Calculated properties

Formula & Case & Method & Remark & Result \\
\hline
a-SiO$_{2}$ with an OH site density of 4.1 sites/nm² & reaction Ru(tmm)(CO)3 → Ru(tmm)(CO)2* + CO (Ru(tmm)(CO)3 = tricarbonyl(trimethylenemethane)ruthenium) at a full inhibitor layer of octylphosphonic acid (bound by OctPO3H2 + OH* → PC8H18O3* + H2O; 4.1 per nm²), less one molecule per cell,, slab cell with a surface area of 1.45 nm² & ωB97M-V//r2SCAN+rVV10 & not checked against measurements; one patch of a glass that a learned potential made; the reference layer relaxed to a lower form; the slab has a lower form & reaction energy from the separated reactants to the adsorbed products 1.37 eV \\
clean W(110) & reaction HfCl4 → HfCl3* + Cl* at a full inhibitor layer of FC6H4NH2 (bound by FC6H4NH2 → C6H5NF* + ½ H2; 2.7 per nm²), less one molecule per cell,, slab cell with a surface area of 1.48 nm² & r2SCAN+rVV10 & not checked against measurements & reaction energy from the separated reactants to the adsorbed products -3.26 eV \\
a-HfO$_{2}$ (F coverage: 6.7 nm⁻²) & reaction HfCp(NMe2)3 → Hf(C5H5)(NMe2)2* + NMe2* (HfCp(NMe2)3 = (cyclopentadienyl)tris(dimethylamido)hafnium), slab cell with a surface area of 1.19 nm² & HSE06-D3(BJ)//r2SCAN+rVV10 & not checked against measurements; one patch of a glass that a learned potential made; the slab has a lower form & adsorbed-product state energy with respect to the isolated reactants (with annealing of the surface) -2.61 eV \\
clean Ru(10$\bar{1}$0) & reaction MoO2Cl2 → MoO2Cl* + Cl* at a full inhibitor layer of aniline (bound by aniline → C6H6N* + ½ H2; 3.3 per nm²), slab cell with a surface area of 0.92 nm² & optB88-vdW//r2SCAN+rVV10 & not checked against measurements; its electronic state is in doubt; r2SCAN+rVV10's magnetism here may be an artefact; the inhibitors move aside, over an unknown barrier & reaction energy from the separated reactants to the adsorbed products -0.53 eV \\
clean Rh(111) & reaction [C4H9S]* + MoCl5 → Cl* + [C4H9S]MoCl4 at a full inhibitor layer of butanethiol (bound by BuSH → C4H9S* + ½ H2; 7.0 per nm²), less one molecule per cell,, slab cell with a surface area of 0.99 nm² & rev-vdW-DF2//r2SCAN+rVV10 & not checked against measurements; its electronic state is in doubt; r2SCAN+rVV10's magnetism here may be an artefact; the reference layer relaxed to a lower form & overall reaction energy, separated reactants to separated products 0.69 eV \\
AlN(0001), with NH2 on three in four of the top Al atoms and NH3 on the rest, carrying the product of N-H* + MoO2(acac)2 → N-MoO(OH)(acac)2* & reaction MoO(OH)(acac)2* + H2 → (MoO(OH)(acac)2·H2)* (with its H-H bond parted), slab cell with a surface area of 1.00 nm² & rev-vdW-DF2//r2SCAN+rVV10 & not checked against measurements; its electronic state is in doubt; the path was followed in a higher electronic state; the polar slab has an unscreened field; the precursor's own reaction is doubtful; the reference surface relaxed to a lower form & reaction energy from the separated reactants to the adsorbed products 0.15 eV \\
hydroxylated hexagonal La2O3(0001), with 10.0 OH per nm² & reaction MoO2Cl2 → MoO2Cl* + Cl* at a full inhibitor layer of butanethiol (bound by BuSH + OH* → C4H9S* + H2O; 5.8 per nm²), less one molecule per cell,, 1.20 nm² cell & optB88-vdW//r2SCAN+rVV10 & not checked against measurements; in the adsorbed product the ligand only bridges to the surface; the slab has a lower form; the surface has many forms, and lower ones may exist & reaction energy from the separated reactants to the adsorbed products -0.86 eV \\
clean TiN(100) & reaction [CH3O]* + Mo(CO)6 → [CH3O]Mo(CO)5* + CO at a full inhibitor layer of trimethoxy(propyl)silane (bound by Si(nPr)(OMe)3 → SiC5H13O2* + CH3O*; 1.7 per nm²), less one molecule per cell,, slab cell with a surface area of 1.78 nm² & rev-vdW-DF2//r2SCAN+rVV10 & not checked against measurements; other bonds change too & reaction energy from the separated reactants to the adsorbed products -1.10 eV; overall reaction energy, separated reactants to separated products -0.04 eV \\